First-principles data

1. ZnCoY<sub>2</sub> (space group Fm-3m, #225), (110) face, thickness t = 12.0 Å: HSE electron work function 3.3 eV
2. monoclinic ScNa2SbS4 (space group #10): GGA-PBEsol density 3.362 g/cm^3, average nearest-neighbour interatomic distance 2.682 Å, cell parameter a 6.712 Å, lattice parameter b 3.823 Å, c-axis length 6.916 Å, β (conventional cell) 108.4 °
3. La2Zn6Ge3 (space group P-62m): GGA-PBEsol average DOS within approximately ±0.4 eV of the Fermi level 0.176 states/eV per atom
4. Ga<sub>2</sub>ZnCo<sub>3</sub> (space group P4/mmm, #123), substitutional Al impurity at the Co site (next to 8 Ga), 1 in every 12 substituted: HSE (remark: doubtful: it includes the strain energy of another functional's geometry) substitutional energy -1.3 eV